m-HfO₂, Oᵢ defect, charge +1, spin 1/2, about C1 symmetry, nucleus: Hf with 7 O at 2.04 to 2.29 Å, 3.58 Å from the atom with the most spin by PBEsol on HSE06 geometries (remark: the isotropic part lacks core polarization) => isotropic hyperfine coupling constant of ¹⁷⁷Hf -5.05 MHz, dipolar ¹⁷⁷Hf hyperfine coupling constant T (A∥ = a_iso + 2T) -0.07 MHz